According to MACE-MPA-0 (machine-learned potential), MnCoAl4 [P4/mmm] has an average volume per atom of 12.7 Å3/atom.
According to HSE03, ScCo2Al [Fm-3m] (on the lattice of ScCo2Sn) has a net magnetization of 0.82 μB per atom.
According to rVV10, TiPtSe3Te [No. 156] (on the lattice of HfPtSe3Te) (remark: without LO-TO splitting) has an ω_max(Γ) of 237 cm-1.
According to TASK, MgLi4P2 [No. 136] has a directionally averaged hole effective mass (harmonic mean) of 0.768 m₀.
According to rev-vdW-DF2, Ir2ZnGe [No. 123] has a density of states within about 0.2 eV of the Fermi energy of 0.398 states/eV per atom.
According to DFT-HSE06, BaLaAgS3 [No. 63] (+1.5% uniaxial strain along [001]) has a calculated min. direct gap of 2.974 eV, an E(ε) − E(0) of 1.283 meV atom⁻¹ and a σ (uniaxial, tension positive) of 1.025 GPa.
At the PET-OMat-S (machine-learned potential) level, ScZn2Al [P4/mmm] shows a compression modulus of 79 GPa.
At the PET-OMat-S (machine-learned potential) level, ordered AlAs0.8Sb0.2 [No. 82] shows a Voigt–Reuss–Hill shear modulus of 37.27 GPa, a polycrystalline Young's modulus (Hill) of 93.40 GPa, a c11 of 105.0 GPa, a c12 of 37.83 GPa, a c13 of 46.00 GPa and a c33 of 97.26 GPa.
At the r2SCAN+SOC level, Hg3Cu [No. 139] shows a density of states within about 0.2 eV of the Fermi energy of 0.334 states/eV per atom.
According to PET-MAD-S 1.6+D3(BJ) (machine-learned potential), ordered In0.75Ga0.25As [No. 38] has an average volume per atom of 26.6 Å3/atom.
According to vdW-DF2, Sr2AuO2Br [No. 166] has an average volume per atom of 24.9 Å3/atom.
At the PET-OMAD-S (machine-learned potential) level, MoAs [No. 187] shows a c44 of 135.8 GPa, a ν (Hill average) of 0.287, an aggregate compressional wave velocity V_P of 5.854 km/s, a polycrystalline transverse sound velocity of 3.199 km/s and an elastic-constant Debye temperature T_D of 423.8 K.
According to AM05, NaScCu2Cl6 [No. 148] (remark: doubtful) has a conduction-band effective mass of 2.96 m₀.
At the DFT (LDA) level, Au2SiTe3 [No. 36] (remark: doubtful: it includes the strain energy of another functional's geometry) shows a ΔE_f of 0.11 eV per atom.
At the r2SCAN0 level, BiTeF [P3m1] (+1.6% uniaxial strain along [11-20], other dimensions held) (remark: doubtful: a control may not isolate what it is meant to, or may not be quite as described) shows a calculated min. direct gap of 2.448 eV.
At the DFT-r2SCAN level, Sr6Ir3ZnCd2 [No. 8] shows a ΔE_f of -0.25 eV per atom.
At the DFT-PBEsol level, Cu3Si2 [No. 12] (on the lattice of Cu3Ga2) shows a density of states within about 0.2 eV of the Fermi energy of 0.322 states/eV per atom, an orientationally averaged unscreened plasma frequency of 7.425 eV and a ρ × λ (directional average) of 8.423 10⁻¹⁶ Ω m².
According to DFT-r2SCAN, LiIn2PS2 [No. 119] has a crystallographic density D_x of 3.870 g/cc, an average distance from each atom to its closest neighbor of 2.473 Å, an a of 4.072 Å, a c-axis lattice parameter of 17.16 Å and a P-site bond length averaged over the 4 nearest neighbours of 2.530 Å.
According to PBEsol+SOC, TlMnF6 [No. 148] has a density of states within about 0.2 eV of the Fermi energy of 0.304 states/eV per atom, a largest local magnetic moment (spin contribution) of 3.479 μ_B and a largest magnitude of the atomic orbital moment μ_L of 0.025 μ_B.
According to optB88-vdW, VMnIrNi [Pmmm] (-2% uniaxial strain along [100]) (remark: doubtful) has a density of states within about 0.2 eV of the Fermi energy of 0.928 states/eV per atom, an average Fermi velocity of 3.037 10⁵ m/s, a spin polarisation near the Fermi level of 0.64 % and a largest local magnetic moment (spin contribution) of 2.315 μ_B.
According to r2SCAN+SOC, Nb4Ti3Mo2 [No. 164] has an average volume per atom of 17.0 Å3/atom.
At the DFT-r2SCAN level, Mg2PbS3 [No. 164] shows a ΔE_f of -1.30 eV per atom.
According to DFT-PBEsol, KTlS3 [No. 36] (+1.12% shear strain between [001] and [010]) (remark: without LO-TO splitting) has an ω_max(Γ) of 442 cm-1.
According to rSCAN, CaYCu4 [No. 216] has a ΔE_f of -0.09 eV per atom.